Cu6Ga2Gd3 (Im-3m, No. 229)
functional: PBE+U
net magnetic moment μ: 2.02 Bohr magnetons per atom

CoNiSi (F-43m, No. 216)
functional: WC
net magnetic moment μ: 0.38 Bohr magnetons per atom